HSE06 run on Ba2ZrSnO6 (space group Fm-3m) finished: atomic volume = 14.4 Å3/atom
PET-OMat-S (machine-learned potential) run on LuScV2O8 (space group I-4) finished: K_0 = 152 GPa
GLLB-SC run on SiTeS (space group I212121) finished: directionally averaged hole effective mass (harmonic mean) = 0.796 mₑ
rVV10 run on SbSe2S3F (space group P1) finished: K_0 = 18 GPa